First-principles data

pristine Mo(110), reaction Mo(cht)(CO)3 → Mo(cht)(CO)2* + CO* (Mo(cht)(CO)3 = tricarbonyl(cycloheptatriene)molybdenum) at a full inhibitor layer of aniline (bound by aniline → C6H6N* + ½ H2; 2.6 per nm²), less one molecule per cell,, 1.54 nm² cell, gas at 10 Pa; transition-state theory on rev-vdW-DF2//r²SCAN+rVV10 (remark: not checked against measurements; a spectator ligand has slipped on or left its metal; an unconfirmed saddle; with estimated vibrations); Arrhenius Ea of the reaction from the adsorbed state at 250 °C: 1.15 eV; log10 of the surface reaction rate constant relative to the adsorbed state, k in s⁻¹, T = 250 °C: 2.0; log10(k_−1/s⁻¹) for the reverse step at 250 °C: 11.8; log10 of the forward rate per site in s⁻¹ at 250 °C, ignoring the reverse reaction: 2.0
bare, unpassivated (101̄0) GaN, Cl atom (in Cl3Hf; bonded to Hf) of the adsorbed product of the step HfCl4 → HfCl3* + Cl*, coverage 1.01 per nm²; HSE06 ΔSCF on r²SCAN+rVV10 geometries (remark: not checked against measurements; the product may have lower forms); Cl 2p3/2 binding energy minus that of Cl bonded to Hf in gaseous HfCl₄: -1.88 eV